DFT results

| Formula | Space group | Method | Result |
|---|---|---|---|
| cubic BaTiO₃ | No. 221 | r2SCAN | mean Bader atomic volume of barium 20.2 Å³; mean Bader atomic volume of titanium 7.0 Å³; mean Bader atomic volume of oxygen 12.2 Å³ |
| Mo₃PtB₃ | No. 63 | r2SCAN | ε″ (interband, 3 eV) 19; ε″ (interband, 5 eV) 12 |